Calculated properties

formula, space group, case, method, remark, result, expt.
wurtzite GaN, P63mc, "Na on Ga's site, net spin 2 μB at charge 0 and 1 μB at charge -1", HSE06 hybrid DFT, -, (1-/0) thermodynamic transition level above the valence band edge 0.86 eV; (1-/0) thermodynamic transition level below the conduction band edge 2.35 eV, -
H adatom on a freestanding 1T-phase SnS2 monolayer, -, -, r2SCAN+rVV10+SOC, such values missed their lab check, (0/1+) thermodynamic transition level above the valence band edge 1.50 eV; (0/1+) thermodynamic transition level below the conduction band edge 0.46 eV; (+1/0) charge transition level relative to the vacuum level -5.62 eV; (1-/0) thermodynamic transition level above the valence band edge 2.05 eV; (1-/0) thermodynamic transition level below the conduction band edge -0.09 eV; (0/-1) charge transition level relative to the vacuum level -5.06 eV, -
corundum (alumina), -, "Sb_Al, total magnetization (μB): 0 for q = +2, 1 for q = +1", HISS, one charge is never the lowest (negative U); this method missed its lab check, (1+/2+) thermodynamic transition level above the valence band edge 5.22 eV; (1+/2+) thermodynamic transition level below the conduction band edge 4.22 eV, -
trigonal yttrium oxyfluoride, -, C_Y, r2SCAN with HSE06 band edges, a charge may not be stable; the host's gap may be too narrow; this method missed its lab check, (2-/1-) thermodynamic transition level above the valence band edge 5.14 eV; (2-/1-) thermodynamic transition level below the conduction band edge 1.50 eV, -
N_O in a-InGaZnO4 (cooling rate 3 K/ps), -, averaged across sites, HSE06 hybrid DFT, "a learned potential made the glass; not checked against measurements, and a related check on crystals missed", (1-/1+) thermodynamic transition level above the valence band edge 1.65 eV, -
Si2ON2 (disilicon dinitride oxide), Cmc21, W_Si, DD-RSH-CAM, "spin-orbit coupling matters here, and is left out; less sure for a partly filled d or f shell; the host's gap may be too wide", (3-/2-) thermodynamic transition level above the valence band edge 6.27 eV; (3-/2-) thermodynamic transition level below the conduction band edge 1.84 eV, -
4H-SiC, P63mc, "Al on Si's site, on the 2b site with 4 C neighbours at a mean 1.89 Å", HSE06 hybrid DFT, may be too deep; the host's gap may be too narrow; not checked against measurements, (1-/0) thermodynamic transition level above the valence band edge 0.27 eV; (1-/0) thermodynamic transition level below the conduction band edge 2.87 eV, "SiC (4H, P63mc): defect level above the valence band = 191 meV (for Al, acceptor, photoluminescence), defect level above the valence band = 195 meV, or 0.195 eV (for Al, acceptor, shallower of two levels, extended Hall analysis)"
bixbyite indium oxide, -, Au_i, DD-RSH-CAM, "a lower state may be missing; spin-orbit coupling matters here, and is left out; less sure for a partly filled d or f shell; a charge may not be stable; the host's gap may be too wide; this method missed its lab check", (2+/3+) thermodynamic transition level above the valence band edge 1.47 eV; (2+/3+) thermodynamic transition level below the conduction band edge 2.21 eV; (1+/2+) thermodynamic transition level above the valence band edge 1.50 eV; (1+/2+) thermodynamic transition level below the conduction band edge 2.18 eV, -
CaF2 (calcium fluoride), Fm-3m, "V_Ca-H_i associate, minimum-energy configuration at every charge state", HSEsol, not checked against measurements, (1-/0) thermodynamic transition level above the valence band edge 1.48 eV; rate of change with pressure of ET − EV for the (0/-1) level 30 meV/GPa; d[EC − ε(0/-1)]/dP 39 meV/GPa, -
diamond cubic silicon, -, "Rh_Si, total magnetization (μB): 0 for q = +1, 1 for q = 0", HISS, this method missed its lab check, (0/1+) thermodynamic transition level above the valence band edge 0.69 eV; (0/1+) thermodynamic transition level below the conduction band edge 0.73 eV, "Si (Fd-3m): defect level below the conduction band = 0.52 eV (for Rh, donor, substitutional), defect level below the conduction band = 0.54 eV (for Rh, donor, substitutional, hydrogenated sample)"
Bi substituting for In in free-standing monolayer InSe, -, -, dielectric-dependent range-separated hybrid r2SCAN, such values missed their lab check, (1+/2+) thermodynamic transition level above the valence band edge 0.43 eV; (1+/2+) thermodynamic transition level below the conduction band edge 2.75 eV; (+2/+1) charge transition level relative to the vacuum level -6.52 eV; (0/1+) thermodynamic transition level above the valence band edge 0.96 eV; (0/1+) thermodynamic transition level below the conduction band edge 2.21 eV; (+1/0) charge transition level relative to the vacuum level -5.98 eV, -
an adatom of Ti on the Se face on free-standing monolayer WSSe (Janus 2H), -, -, rev-vdW-DF2, the same atoms are lower as another defect; such values missed their lab check, (0/1+) thermodynamic transition level above the valence band edge 0.72 eV; (0/1+) thermodynamic transition level below the conduction band edge 1.02 eV; (+1/0) charge transition level relative to the vacuum level -4.92 eV; (1-/0) thermodynamic transition level above the valence band edge 1.76 eV; (1-/0) thermodynamic transition level below the conduction band edge -0.01 eV; (0/-1) charge transition level relative to the vacuum level -3.88 eV, -
rhombohedral lanthanum aluminate, -, "N_O, minimum-energy configuration at every charge state", DD-r2SCAN, not checked against measurements, (0/3+) thermodynamic transition level above the valence band edge 1.59 eV, -
Se_P in free-standing monolayer phosphorene, -, -, r2SCAN+rVV10, such values missed their lab check, (0/1+) thermodynamic transition level above the valence band edge 0.05 eV; (0/1+) thermodynamic transition level below the conduction band edge 0.98 eV; (+1/0) charge transition level relative to the vacuum level -5.15 eV; (1-/0) thermodynamic transition level above the valence band edge 1.13 eV; (1-/0) thermodynamic transition level below the conduction band edge -0.10 eV; (0/-1) charge transition level relative to the vacuum level -4.06 eV, -
Cr_W–V_S complex in free-standing monolayer 2H-WS2, -, -, rev-vdW-DF2, such values missed their lab check, (2-/1-) thermodynamic transition level above the valence band edge 2.75 eV; (2-/1-) thermodynamic transition level below the conduction band edge -0.88 eV; (-1/-2) charge transition level relative to the vacuum level -3.18 eV, -
interstitial O in amorphous Ga-Zn-O with an Ga/Zn atomic ratio of 5/1, -, "site optimized at q = 0 to a peroxide unit, with Ga neighbors 1.93 and 1.95 Å from one O and 2.02 and 2.04 Å from the other", r2SCAN meta-GGA, "a learned potential made the glass; not checked against measurements, and a related check on crystals missed; one site in one model; includes a lasting rearrangement of the glass", (2-/0) thermodynamic transition level above the valence band edge 0.65 eV, -
substitutional Mo on the S site in freestanding 2H-MoS2 monolayer, -, -, r2SCAN+rVV10+SOC, such values missed their lab check, (0/1+) thermodynamic transition level above the valence band edge 0.37 eV; (0/1+) thermodynamic transition level below the conduction band edge 1.36 eV; (+1/0) charge transition level relative to the vacuum level -5.75 eV; (1-/0) thermodynamic transition level above the valence band edge 1.38 eV; (1-/0) thermodynamic transition level below the conduction band edge 0.35 eV; (0/-1) charge transition level relative to the vacuum level -4.75 eV, -
V_W vacancy in freestanding 1L-WSe2 (2H phase) at biaxial strain ε = +4% (tensile), -, -, dielectric-dependent range-separated hybrid r2SCAN, such values missed their lab check, (0/1+) thermodynamic transition level above the valence band edge 0.22 eV; (0/1+) thermodynamic transition level below the conduction band edge 1.74 eV; (+1/0) charge transition level relative to the vacuum level -5.63 eV; (1-/0) thermodynamic transition level above the valence band edge 1.22 eV; (1-/0) thermodynamic transition level below the conduction band edge 0.74 eV; (0/-1) charge transition level relative to the vacuum level -4.63 eV, -
substitutional Cu on the Se site in freestanding 2H-MoSe2 monolayer, -, -, dielectric-dependent range-separated hybrid r2SCAN, such values missed their lab check, (0/1+) thermodynamic transition level above the valence band edge 0.81 eV; (0/1+) thermodynamic transition level below the conduction band edge 1.63 eV; (+1/0) charge transition level relative to the vacuum level -5.18 eV; (1-/0) thermodynamic transition level above the valence band edge 1.67 eV; (1-/0) thermodynamic transition level below the conduction band edge 0.77 eV; (0/-1) charge transition level relative to the vacuum level -4.32 eV, -
beta-silicon nitride, -, "Rh_i, total magnetization (μB): 1 for q = +2, 2 for q = +1", HSE06 hybrid DFT, -, (1+/2+) thermodynamic transition level above the valence band edge 0.58 eV; (1+/2+) thermodynamic transition level below the conduction band edge 5.19 eV, -
F adatom on a freestanding 1T-phase ZrS2 monolayer, -, -, HSE06 hybrid DFT, depends on the cell's size; the same atoms are lower as another defect; one charge is never the lowest in HSE06 (negative U); such values missed their lab check, (0/1+) thermodynamic transition level above the valence band edge 0.67 eV; (0/1+) thermodynamic transition level below the conduction band edge 1.38 eV; (+1/0) charge transition level relative to the vacuum level -6.44 eV, -
nitrogen substituting for oxygen in amorphous indium gallium zinc oxide (In:Ga:Zn = 2:2:1), -, at the oxygen site bound to gallium at 1.86 and 1.92 Å and to indium at 2.17 Å before defect formation, HSE06 hybrid DFT, "a learned potential made the glass; not checked against measurements, and a related check on crystals missed; one site in one model", (1-/1+) thermodynamic transition level above the valence band edge 1.37 eV, -
Te adatom on free-standing monolayer GaTe, -, -, r2SCAN+rVV10, such values missed their lab check, (2-/1-) thermodynamic transition level above the valence band edge 2.46 eV; (2-/1-) thermodynamic transition level below the conduction band edge -0.61 eV; (-1/-2) charge transition level relative to the vacuum level -3.08 eV, -
monoclinic hafnium oxide, P21/c, "Li_Hf, minimum-energy configuration at every charge state", r2SCAN meta-GGA, not checked against measurements, (3-/1-) thermodynamic transition level above the valence band edge 0.86 eV; rate of change with pressure of ET − EV for the (-1/-3) level 13 meV/GPa; d[EC − ε(-1/-3)]/dP -8 meV/GPa, -
α-quartz silica, P3221, P_O, r2SCAN with HSE06 band edges, the host's gap may be too narrow; this method missed its lab check, (1-/0) thermodynamic transition level above the valence band edge 4.97 eV; (1-/0) thermodynamic transition level below the conduction band edge 2.82 eV, -
alpha-germanium selenide, -, Ga_Ge, HSE06 hybrid DFT, a charge may not be stable; not checked against measurements, (0/1+) thermodynamic transition level above the valence band edge 0.43 eV; (0/1+) thermodynamic transition level below the conduction band edge 0.93 eV; (1-/0) thermodynamic transition level above the valence band edge 0.45 eV; (1-/0) thermodynamic transition level below the conduction band edge 0.90 eV, -
cubic strontium titanate, -, B_O, r2SCAN with HSE06 band edges + a hydrogenic model with r2SCAN's band mass, an unsure finite-size correction; the host's gap is unsure, (4+/5+) thermodynamic transition level above the valence band edge 3.31 eV; (4+/5+) thermodynamic transition level below the conduction band edge 0.02 eV, -
Y_i in amorphous SiO2, -, average of the lowest-energy sites of the cells, r2SCAN meta-GGA, not checked against measurements; a learned potential made the glass, (0/1+) thermodynamic transition level above the valence band edge 4.73 eV, -
interstitial nitrogen within the layer of free-standing single-layer 1T-SnSe2, -, -, r2SCAN+rVV10, the same atoms are lower as another defect; such values missed their lab check, (1-/0) thermodynamic transition level above the valence band edge 0.78 eV; (1-/0) thermodynamic transition level below the conduction band edge 0.32 eV; (0/-1) charge transition level relative to the vacuum level -5.55 eV, -
InAl7N8, Cm, "Ta on Al's site, an ordered alloy, on the 4b site with 4 N neighbours at a mean 1.90 Å", HSE06 hybrid DFT, "spin-orbit coupling matters here, and is left out; less sure for a partly filled d or f shell; the host's gap may be too narrow", (1+/2+) thermodynamic transition level above the valence band edge 3.15 eV; (1+/2+) thermodynamic transition level below the conduction band edge 1.40 eV; (0/1+) thermodynamic transition level above the valence band edge 3.86 eV; (0/1+) thermodynamic transition level below the conduction band edge 0.69 eV, -
2H-aluminum nitride, -, "W_Al, minimum-energy configuration at every charge state", DD-r2SCAN, not checked against measurements, (2+/3+) thermodynamic transition level above the valence band edge 1.99 eV; rate of change with pressure of ET − EV for the (+3/+2) level -9 meV/GPa; d[EC − ε(+3/+2)]/dP 53 meV/GPa, -
wurtzite beryllium oxide, -, As_O, DD-RSH-CAM, an unsure finite-size correction; the host's gap may be too wide; this method missed its lab check, (2+/5+) thermodynamic transition level above the valence band edge 3.68 eV; (2+/5+) thermodynamic transition level below the conduction band edge 7.99 eV, -